Q: What does RPBE give for a (100)-oriented surface of MgHg3Se4 [P-43m] (remark: relaxed again to a volume 10% larger than its try's)?
A: The adsorption energy of H by RPBE is 0.99 eV.